We ran RPBE-D3//r²SCAN+rVV10 on SiMe4 adsorbed on chlorinated rutile TiO2(110), with 2.6 terminal Cl and 2.6 bridging Cl per nm² (coverage 0.87 per nm², reacted: split into SiC2H6 (on Cl and O) and C2H6 (unbound), 2 Si-C bonds opened and 1 C-C bond formed) (remark: not checked against measurements; depends on the slab's thickness; other products may be lower) and found that its reactive adsorption energy from the gas (negative if exothermic) is -1.42 eV.
When CO adsorbed on GaN(10-10) with one OH on each top Ga and one H on each top N (coverage 1.01 per nm², reacted: CHO2 (with OH from the surface, on Ga)) is calculated with HSE06-D3//r²SCAN+rVV10 (remark: not checked against measurements; other products may be lower), the reactive adsorption energy from the gas (negative if exothermic) is -0.38 eV.
When adsorption structure of SiI4 on unterminated cubic TaN(100), distorted (coverage 0.65 per nm², reacted: split into SiI2 (on Ta) and 2 × I (on Ta), 2 I-Si bonds opened) is calculated with vdW-DF2 (remark: the same calculation in r2SCAN+rVV10 missed its lab check; the thin slab distorts; the surface is metastable, as it has a lower form; other products may be lower), the reactive adsorption energy from the gas (negative if exothermic) is -4.65 eV.
We ran ωB97M-V//r²SCAN+rVV10 on hexafluorobutadiene adsorbed on Si(100)-(2×1), with one F on each dimer atom (coverage 0.85 per nm², reacted: split into C4F5 (on Si) and F (on Si), 1 C-F bond opened) (remark: not checked against measurements; other products may be lower) and found that its reactive adsorption energy from the gas (negative if exothermic) is -3.08 eV.